Formula; Symmetry; Case; Theory; Remark; Result; experiment
orthorhombic Sn3SiO8; Immm; Imm2 order; PBE+D3(BJ); doubtful: it includes the strain energy of another functional's geometry; energy relative to the Immm order -0.044 meV/atom; -
monoclinic Pt4SSe4Te3; Pm; +2.4% shear strain between [010] and [001]; PBE+D3(BJ); -; calculated band gap 0.00 eV; -
cinnabar-type HgTe; P3121; -; SevenNet-l3i5 (machine-learned potential); -; formation energy -0.04 eV per atom; HgTe (F-43m): formation enthalpy -0.176 eV/atom (298 K)
hexagonal Au2CdInSn; P-6m2; -; PBE+D3(BJ); -; density of states within about 0.2 eV of the Fermi level 0.364 states/eV per atom; -